{"compound": "clean Cu₂O(111)", "system": "ligand transfer O* + SF4 → O-SF3* + F*, which hands F to a top Cu atom (originally bonded to 1 O), 1.24 nm² supercell", "method": "r2SCAN+rVV10", "F-Cu distance at the transition state (a bond that the reaction forms) [Å]": 1.87, "S-O distance at the transition state (a bond that the reaction forms) [Å]": 1.97, "S-F distance at the transition state (a bond that the reaction breaks) [Å]": 2.00, "lower bound on the transition state's imaginary frequency [cm-1]": 110}